An O atom (bonded to 2 In and 1 Ga; 2.84 Å from the defect) at interstitial H (charge -1; as H on metal; nearest metals In at 1.9 Å, In at 2.1 Å, In at 3.0 Å, Zn at 3.3 Å and Ga at 3.6 Å) in amorphous 4:2:3 indium-gallium-zinc oxide was studied in HSE06 on r2SCAN geometries (remark: such values missed their lab check; a learned potential made the glass; usually not the lowest form at this charge), where its ¹⁷O NMR quadrupolar coupling parameter C_Q equals 6.32 MHz.
Within LAK on r2SCAN geometries, an O atom (of a hydroxyl; neighbours In at 2.13 Å (which has 6 O), In at 2.19 Å (5 O), In at 2.30 Å (6 O); H at 1.000 Å; 1.0 Å from the defect) at interstitial H (charge +1; as a hydroxyl; nearest metals Ga at 2.5 Å, In at 2.6 Å, In at 2.6 Å, In at 2.9 Å and In at 2.9 Å) in amorphous In-Ga mixed oxide with a molar In-to-Ga ratio of 1:2 (remark: such values missed their lab check; a learned potential made the glass; includes a lasting rearrangement of the glass) is found to have a ¹⁷O NMR quadrupolar coupling parameter C_Q of -4.86 MHz and an EFG tensor asymmetry of 0.75.